First-principles data

Q: What does r2SCAN-D4//ωB97X-D3(BJ) give for gaseous SeMe(NiPr2) (name: (diisopropylamido)(methyl)selenium) (remark: not checked against measurements; the ion is at best metastable)?
A: The adiabatic IE is 6.76 eV.

Q: What does rev-vdW-DF2 give for CH$_{3}$CH$_{2}$OH* dissociating to CH$_{2}$CH$_{2}$OH* + H* on Rh(111) at 2.5 Me-amd/nm² (1.57 nm² cell, Me-amd: N,N'-dimethylacetamidinate)?
A: The carbon-hydrogen distance in the activated complex (bond being broken) is 1.55 Å, the magnitude of the imaginary vibrational wavenumber at the saddle point, slab kept rigid is 691 cm⁻¹, the Q$_{ads}$^TS (Bader, net) is -0.14 e and the zero-point energy contribution to the forward activation barrier is -0.16 eV.

Task: estimate the r2SCAN result for Hf-site Sr in ferroelectric orthorhombic HfO$_{2}$ (spin state with total moment 0 μB for defect charge 0 and 1 μB for defect charge -1) (remark: one charge is never the lowest (negative U); such values missed their lab check).
Answer: effective phonon energy at charge 0, 0/-1 configuration coordinate 31 meV and effective phonon energy at charge -1, 0/-1 configuration coordinate 21 meV

Q: What does LAK on r2SCAN geometries give for a Zn atom (bonded to 5 O; 3.20 Å from the defect) at an O vacancy with one H 2.4 Å away (charge -1; as H on metal; the missing O was bonded to 1 In and 2 Zn; the metals nearest to the vacant site are Zn at 1.5 Å, Zn at 1.6 Å, In at 2.4 Å, Zn at 2.8 Å and Zn at 2.9 Å) in In-Ga-Zn oxide (amorphous, 5:1:6 metal atomic ratio) (remark: such values missed their lab check; a learned potential made the glass; it may ionize in a larger cell; metals trap two of the electrons, and in HSE06 such forms are almost never as stable as charge +1)?
A: The electric quadrupole interaction constant C_Q(⁶⁷Zn) is 14.0 MHz.

Q: What does r2SCAN-D4//ωB97X-D3(BJ) give for the reactant complex of the gas-phase reaction Ru(C2H5)Cp(CO)2 + Si(CH3)(OSiH3)3 → Ru(C2H5)(CH3)(CO)2 + Si(OSiH3)3(cyclo[CHCHCHCHCH]) (singlet; second reactant: a molecular model of a methyl; surface modeled: a low-k organosilicate) (remark: not checked against measurements)?
A: The enthalpy relative to the separated reactants at 298 K is -23.0 kJ mol⁻¹.

Q: What does ωB97M-V//ωB97X-D3(BJ) give for the gas-phase proton-transfer reaction SiBr$_{2}$(OCH$_{3}$)$_{2}$ + CH$_{3}$OH → SiBr(OCH$_{3}$)$_{3}$ + HBr (remark: this method missed its lab check on activation energies)?
A: The enthalpic barrier at 298 K from infinitely separated reactants along the singlet reaction path is 40.8 kJ mol⁻¹.

Task: estimate the PBEsol result for the band of the bend of CH bonded to two C and Ir (mixed with the C-C stretch of CH bonded to two C and Ir; the 5th highest in wavenumber of 6 such; 4 modes per cell) at the reacting site after the step RuCp2 → Ru(C5H5)* + C5H5* on Ir(111) with fcc-site O at one-quarter-monolayer coverage in a (2×2) arrangement (cell area 1.0 nm²) (remark: such values missed their lab check in r2SCAN+rVV10; the product may have lower forms).
Answer: intensity-weighted average harmonic wavenumber 926 cm⁻¹

Task: estimate the r2SCAN result for an O atom (of a hydroxyl; neighbours Ga at 1.87 Å (which has 5 O), In at 2.16 Å (6 O); H at 0.994 Å; 0.99 Å from the defect) at interstitial H (charge -1; as a hydroxyl; nearest metals Ga at 2.4 Å, In at 2.6 Å, Ga at 2.8 Å, In at 3.0 Å and In at 3.1 Å) in amorphous InGaO_x (In/Ga = 2/1) (remark: not checked against measurements; a learned potential made the glass; metals trap two of the electrons, and in HSE06 such forms are almost never as stable as charge +1; without the cell's charged background, about 0.2 eV higher per unit of positive charge; with the core hole its sign may differ).
Answer: initial-state O 1s core-level binding energy shift relative to the O average in the defect-free film 0.36 eV and O 1s binding energy shift without final-state effects, relative to the same atom in the absence of the defect 0.70 eV

Q: What does r2SCAN + T-matrix and Boltzmann transport give for O-site Si in bixbyite In$_{2}$O$_{3}$ (#206) (charge state +4, off-site Si (interstitial–vacancy-like), free-carrier scattering neglected, defect concentration 1×10²⁰ cm⁻³) (remark: this method missed its lab check on dopants that give free carriers)?
A: The average phonon-defect relaxation rate 1/τ at 0.5 THz, mass mismatch only is 0.00017 ns⁻¹, the average phonon-defect relaxation rate 1/τ at 1 THz, mass mismatch only is 0.0026 ns⁻¹, the average phonon-defect relaxation rate 1/τ at 1.5 THz, mass mismatch only is 0.013 ns⁻¹, the average phonon-defect relaxation rate 1/τ at 2 THz, mass mismatch only is 0.042 ns⁻¹, the average phonon-defect relaxation rate 1/τ at 3 THz, mass mismatch only is 0.15 ns⁻¹ and the average phonon-defect relaxation rate 1/τ at 4 THz, mass mismatch only is 0.20 ns⁻¹.

Task: estimate the HSE06 on r2SCAN geometries result for an O atom (bonded to 2 In and 1 Ga; 3.34 Å from the defect) at interstitial H (charge -1; as H on metal; nearest metals Zn at 1.6 Å, Zn at 1.8 Å, In at 2.6 Å, Ga at 3.1 Å and Ga at 3.4 Å) in In-Ga-Zn oxide (amorphous, 2:3:1 metal atomic ratio) (remark: such values missed their lab check; a learned potential made the glass; usually not the lowest form at this charge; includes a lasting rearrangement of the glass).
Answer: electric quadrupole coupling constant C_Q of the O-17 nucleus 6.07 MHz

Task: estimate the DLPNO-CCSD(T)/CBS//B3LYP-D4 plus ωB97M-V/SMD solvation result for the solution-phase reaction SiF(OH)$_{2}$(CH$_{3}$) + S(O)$_{2}$(OH)(OOH) → SiF(OH)$_{2}$(OCH$_{3}$) + H$_{2}$SO$_{4}$ (solvent: water) (undissociated species, c = 1 mol/L, pure H2O as implicit solvent only) (remark: checked against only a few measurements).
Answer: free-energy change ΔG from reactants to products at 25 °C -351.3 kJ mol⁻¹

Task: estimate the r2SCAN result for a Pd interstitial defect in Ta (#136).
Answer: Bader charge on Pd -1.43 e, magnetic moment on the Pd atom 0 μ_B, relaxation volume 19.6 Å³ and closest Pd-Ta contact 2.41 Å

Q: What does r2SCAN+rVV10 + transition-state theory with a kT/h prefactor give for Ge_2Si≡Ge• near SiO$_{2}$ on relaxed Si$_{0.25}$Ge$_{0.75}$(001) (0.5 Å into the Si0.25Ge0.75 from interface 2, total charge 0, reaction: Ge• + NH3 → Ge-NH2 + H) (remark: one path at one site in one model; the bonds that change differ from those named; the released atom ends up bonded, not free; the reactants have a lower arrangement; not checked against measurements)?
A: The lg(k$_{f}$/s⁻¹), ZPE-corrected, at 125 °C is 3.1 and the lg(k$_{f}$/s⁻¹), ZPE-corrected, at 400 °C is 7.4.

Task: estimate the r2SCAN result for an O atom (bonded to 4 In; 2.59 Å from the defect) at interstitial H (charge -1; as H on metal; nearest metals Ga at 1.7 Å, In at 1.9 Å, Ga at 2.9 Å, Ga at 3.0 Å and In at 3.5 Å) in amorphous InGaO_x (In/Ga = 1/1) (remark: not checked against measurements; a learned potential made the glass; usually not the lowest form at this charge; without the cell's charged background, about 0.2 eV higher per unit of positive charge; with the core hole its sign may differ).
Answer: initial-state O 1s core-level binding energy shift relative to the O average in the defect-free film -0.43 eV and O 1s binding energy shift without final-state effects, relative to the same atom in the absence of the defect -0.12 eV

Task: estimate the RPBE on r2SCAN geometries result for Al-site Ga in NbAl$_{3}$ (#139) (lowest-energy inequivalent site, rich limits bounded by the elemental phases or spontaneous vacancy formation, competing compounds not considered) (remark: not checked against measurements).
Answer: dissolution energy of Ga from bulk Ga (Nb-rich) -0.45 eV and dissolution energy of Ga from bulk Ga (Al-rich) 0.11 eV

Task: estimate the r2SCAN on HSE06 geometries result for Hg on Si's site in α-quartz SiO2 (P3221) (charge -1, spin 1/2, about C2 symmetry, nucleus: O with 1 Si at 1.58 Å and 1 Hg at 2.20 Å, 2.2 Å from the atom with the most spin, mean of 2 alike) (remark: in a test radical the isotropic part was over 25% off the all-electron value).
Answer: Fermi contact hyperfine coupling a$_{iso}$ of ¹⁷O -36.7 MHz and ¹⁷O anisotropic HFCC A$_{aniso}$ (A∥ = A$_{iso}$ + 2A_aniso) -36.3 MHz

Task: estimate the PBEsol result for a Ni interstitial defect in Cu$_{2}$O (#224) (in the energetically most favorable arrangement on its migration route) (remark: a rival form or path lies close; the supercell may bias an open shell's anisotropy; not checked against measurements).
Answer: lowest principal elastic dipole moment at charge +1 and E$_{F}$ = E$_{v}$ (positive sign: defect expands the lattice) 6.1 eV, elastic dipole P$_{mid}$ (intermediate eigenvalue, positive for outward expansion of the crystal), charge +1, E$_{F}$ = VBM 6.1 eV and largest elastic dipole eigenvalue at charge +1, Fermi energy at the valence-band maximum (positive if the lattice expands) 7.0 eV

Q: What does transition-state theory on r2SCAN+rVV10 give for the Cu adatom on pseudomorphic 2 ML Ru/Pt(111) (remark: not checked against measurements; the added element's arrangement is assumed; only a scale, as the barrier is under 3 kT)?
A: The adatom hop rate per path along the easy diffusion direction at 250 °C is 1.3e+11 s⁻¹ and the adatom hop rate per path along the easy diffusion direction at 400 °C is 2.4e+11 s⁻¹.

Task: estimate the r2SCAN with semicore states result for an O atom (bonded to 1 In, 1 Ga and 1 Zn at 1.80 to 2.12 Å) in In-Ga-Zn oxide (amorphous, 10:1:1 metal atomic ratio) (melt-quench model no. 6, without defects) (remark: such values missed their lab check; a learned potential made the glass).
Answer: electric quadrupole coupling constant C_Q of the O-17 nucleus 5.35 MHz

Q: What does r2SCAN give for O on N's site with added H near the interface of Si3N4 on the polar faces of GaN (6.0 Å inside GaN from interface 2, Si$_{3}$N$_{4}$/GaN on the (000-1) N face) (remark: one site in one model; this method missed its lab check)?
A: The N–H separation at charge state +2 is 1.010 Å, the harmonic N-H stretching-mode wavenumber (q = +2) is 3550 cm⁻¹, the anharmonic N-H stretch wavenumber, charge state +2 is 3408 cm⁻¹, the harmonic N-D stretch wavenumber at charge state +2 is 2594 cm⁻¹ and the anharmonic N-D stretch wavenumber at charge state +2 is 2517 cm⁻¹.

Task: estimate the PBE0-D3(BJ) on r2SCAN+rVV10 geometries result for the reaction B-O + HCl → B-Cl + H-O of one molecule with one B-O bond in BSG oxide with a 4:15 B-to-Si atomic ratio (simulation cell Si$_{30}$B$_{8}$O$_{72}$) (one representative bond, r = 1.36 Å, attacked atom B (neighbors O ×3), leaving atom O (neighbors B ×1, Si ×1, bond angle 149°)) (remark: not checked against measurements; the glass is a bond-switching model).
Answer: energy of the molecular precursor state relative to the gas-phase molecule plus the empty glass -0.23 eV

Q: What does TASK on r2SCAN geometries give for substitutionally W-doped Zn$_{2}$SnO$_{4}$ (P$_{4122}$) (12.5% of Zn sites, 3.1×10²¹ cm⁻³) (ordered neutral dopants, site CN = 6 (O neighbors), undoped-host lattice (r2SCAN), site sym. 2, w/o SOC) (remark: the same calculation in HSE06 missed its lab check)?
A: The theoretical change in E$_{g}$ on adding as many electrons to the undoped host in jellium is -0.104 eV, the blue shift of the absorption edge of the undoped host at the same electron concentration in jellium is 1.738 eV, the m*$_{e}$,opt of the undoped host at matched carrier density with jellium compensation is 0.605 m0 and the unscreened plasma energy ħω_p of the undoped host at the same electron density in jellium is 2.65 eV.

Task: estimate the r2SCAN with a full core hole result for an O atom (neighbours Ga at 1.87 Å (which has 4 O), Ga at 1.87 Å (4 O), Zn at 1.92 Å (4 O)) in In-Ga-Zn oxide (amorphous, 1:1:2 metal atomic ratio) (defect-free melt-quenched model 7, after rearrangement to a lower-energy configuration, 1 eV broadening, energies calibrated against the measured peak of ZnO) (remark: not checked against measurements; a learned potential made the glass).
Answer: absolute height of the 1st of 2 peaks in the oxygen K-edge absorption spectrum 1.17 Mb and maximum cross-section σ$_{max}$ of O K-edge absorption peak 2 of 2 0.73 Mb

Task: estimate the HSE06//r2SCAN+rVV10 result for initially clean monoclinic WO$_{3}$(001) with 3.7 O per nm² each replaced by 2 Cl (1.08 nm² surface cell).
Answer: valence-band maximum (VBM) of the upper half-slab on the absolute vacuum scale -8.67 eV and LUMO level of the upper half of the slab relative to vacuum -6.41 eV

Q: What does HSE06 give for an Al–vacancy defect pair ($\mathrm{Al_{C}}$–$\mathrm{Va_{C}}$) in C (#227) (charge 0, spin 1/2, about Cs symmetry, nucleus: C with 3 C at 1.51 to 1.52 Å and 1 Al at 2.06 Å, 2.73 Å from the atom with the most spin, mean of 2 alike)?
A: The A(¹³C) principal value (smallest in magnitude) is 55.0 MHz, the intermediate-magnitude principal value of the ¹³C hyperfine tensor is 55.5 MHz, the largest-magnitude principal value of the ¹³C hyperfine tensor is 147 MHz and the core-polarization contribution to the ¹³C isotropic hyperfine coupling constant is -34.7 MHz.

Q: What does r2SCAN+rVV10 give for polar orthorhombic (Pca21) Hf$_{0.5}$Zr$_{0.5}$O$_{2}$ with Be on 3.12% of the cation sites and compensating vacancies on 1.56% of the O sites (biaxially strained (0%) (001) film, single Zr$_{16}$Hf$_{15}$BeO$_{63}$ SQS, coherent polarization reversal by exchange of the polar and nonpolar spacer layers)?
A: The average displacement of the anions with respect to the cations is 0.503 Å and the average effective charge carried by an anion during switching is -2.02 e.

Q: What does TASK on r2SCAN geometries give for Cl-doped cubic SrTiO$_{3}$ (Pm-3m) with 4.17% of the O sites substituted (2.1×10²¹ cm⁻³) (periodically repeated neutral dopants, lattice constants fixed at the undoped r2SCAN values, no SOC) (remark: not checked against measurements; forms that distort the whole host were lower)?
A: The shift caused by doping in the lowest of the levels split from the top of the valence band is -0.200 eV, the spectral weight of the lowest sublevel of the split valence band edge is 11 %, the valence band edge shift due to doping (second split component from the bottom) is -0.084 eV, the spectral weight (SW) of the second lowest of the levels split from the top of the valence band is 51 %, the third-lowest valence band edge sublevel shift on doping is 0.012 eV and the weight of the third-lowest level split from the VBM is 33 %.

Task: estimate the PBE0-D3(BJ)//ωB97X-D3(BJ) result for the gas-phase dissociative ionization e⁻ + Hf(OMe)4(NMe3) → Hf(OMe)3(NMe3)⁺ + OCH3 + 2 e⁻ (remark: not checked against measurements).
Answer: thermodynamic threshold energy at 0 K 8.77 eV

Task: estimate the rev-vdW-DF2 result for the band of the Sn-H stretch of SnH bonded to three Si (one mode per cell) at the reacting site after the step AsH3(g) → AsH2* + H* (at the two atoms of one dimer (bare Si and bare Sn)) on bare Si(001) slab with the (2×1) reconstruction (cell area 2.4 nm²) (remark: the product may have lower forms).
Answer: wave number (harmonic) 1783 cm⁻¹

Q: What does ωB97M-V//ωB97X-D3(BJ) give for gaseous VH(NHMe)3⁺ (cation of: hydridotris(methylamido)vanadium)?
A: The ground-state spin multiplicity (2S + 1) is 1.

Task: estimate the ωB97M-V/SMD//B3LYP-D4 result for the aqueous cleavage of the Sn-O bond of Sn(OH)$_{3}$-OZn(OH)(H$_{2}$O)$_{2}$ (a cluster model of an oxide of In, Ga, Zn or Sn, such as IGZO or ITO) by HF (with 3 more explicit water molecules and 1 mol dm⁻³ etchant, entering group attaches to the metal first, not the most favourable route found) (remark: this method missed its lab check; the metal has fewer neighbors than in many solids, so may react far more easily than its film; the metal may hold too few waters; ωB97M-V's barriers on metals are below measured ones; forms with a further bridge, which can be much lower, were left out).
Answer: Δ‡G at 25 °C (greatest increase from the reactants or any preceding local minimum) 62.7 kJ mol⁻¹

Task: estimate the r2SCAN ΔSCF result for an Y–Y defect pair ($\mathrm{Y_{Ge}}$–$\mathrm{Y_{Ge}}$) in quartz-type GeO$_{2}$ (charge 0, atom: O with 1 O at 1.47 Å, 1 Ge at 1.81 Å and 1 Y at 2.52 Å, part of the defect) (remark: such values missed their lab check; less sure, as charge may have moved towards the hole).
Answer: O 1s core-level shift (CLS) referenced to the ideal bulk crystal 1.72 eV and final-state contribution to the O 1s core-level shift relative to the perfect crystal -0.11 eV